First-principles data

GGA-PBE gives VCr₂Si₆ (#139) a bulk modulus B0 of 187 GPa.
r²SCAN gives NaLaHf₂S₆ (#12) a bulk modulus B0 of 28 GPa.
r²SCAN+rVV10 gives RbK₂AuSi₄ (#59) a bulk modulus B0 of 26 GPa.
r²SCAN+rVV10 gives Sr2HfS4 (I4/mmm) a bulk modulus B0 of 67 GPa.